{"compound": "orthorhombic platinum silicide (100) surface", "system": "thickness t = 5.6 Å", "method": "optB88-vdW", "density of states within about 0.2 eV of the Fermi level [states/eV per atom]": 0.570}
{"compound": "orthorhombic SnGeSi", "space_group": "Ima2, #46", "method": "RPBE", "density of states within about 0.2 eV of the Fermi level [states/eV per atom]": 0.080}
{"compound": "CrO2", "system": "(001) film, about 7 Å thick, with S for the outermost O", "method": "PBE", "density of states within about 0.2 eV of the Fermi level [states/eV per atom]": 0.332, "spin polarisation near the Fermi level [%]": 99.54, "largest spin moment on one atom [μB]": 2.731}
{"compound": "orthorhombic CoFe (100) surface", "space_group": "Cmmm, #65", "system": "thickness t = 9.9 Å", "method": "LDA", "density of states within about 0.2 eV of the Fermi level [states/eV per atom]": 1.185, "spin polarisation near the Fermi level [%]": -64.95, "largest spin moment on one atom [μB]": 3.028}
{"compound": "Zr", "system": "(11-20) film, about 8 Å thick", "method": "WC", "density of states within about 0.2 eV of the Fermi level [states/eV per atom]": 1.190}
{"compound": "rhombohedral TaCu", "space_group": "R-3m, #166", "method": "LDA", "density of states within about 0.2 eV of the Fermi level [states/eV per atom]": 0.785, "mean Fermi velocity [10⁵ m/s]": 5.167}
{"compound": "rhombohedral PbSiGe2 (11-20) surface", "space_group": "R3m, #160", "system": "thickness t = 8.3 Å", "method": "PBEsol", "remark": "doubtful", "density of states within about 0.2 eV of the Fermi level [states/eV per atom]": 0.230}
{"compound": "WC-type NbN", "space_group": "P-6m2", "system": "(11-20) surface, 10.3 Å film", "method": "PBEsol", "density of states within about 0.2 eV of the Fermi level [states/eV per atom]": 0.455}